Simulation summary

Compound  Case  Method  Remark  log10(r_net / s⁻¹) per site at 150 °C, competing reactions neglected  log10(r_net / s⁻¹) per site at 250 °C, competing reactions neglected  log10(r_net / s⁻¹) per site at 350 °C, competing reactions neglected
amorphous SiO2 surface bearing 4.1 OH groups per nm²  reaction O-H* + RuCpEt(CO)2 → O-Ru(C5H5)(CO)2* + C2H6 (RuCpEt(CO)2 = dicarbonyl(cyclopentadienyl)(ethyl)ruthenium) at a full inhibitor layer of (dimethylamino)trimethylsilane (bound by SiMe3(NMe2) + H* → SiC3H9* + C2H7N; 2.8 per nm²), less one molecule per cell,, 1.45 nm² surface unit cell, gas-phase pressure of 10 Pa  transition-state theory on optB88-vdW//r2SCAN+rVV10  not checked against measurements; a spectator ligand has slipped on or left its metal; one patch of a glass that a learned potential made; the slab has a lower form; with estimated vibrations  -21.7  -17.8  -15.1